crystal & system & functional & deformation energy of the surface [eV] & deformation energy of the adsorbate [eV] & interaction energy of the deformed adsorbate and surface [eV] & nonlocal dispersion term of the adsorption energy [eV] \\
\hline
AlEt3 adsorbed on Ge(100)-(2×1), with one H on each dimer atom & coverage 0.78 per nm², intact & r2SCAN+rVV10 & 0.04 & 0.10 & -0.86 & -0.45 \\